Calculated properties

With RPBE on rescaled rev-vdW-DF2 geometries, we obtain for a layer of atomic H on the Al-terminated θ-CuAl2(001) surface (9.6 × 10¹⁴ H atoms/cm²) (remark: the same calculation in rev-vdW-DF2 missed its lab check on pure metals) a mean adsorption energy per H atom (H taken from gaseous ½ H2, negative if exothermic) of 0.03 eV.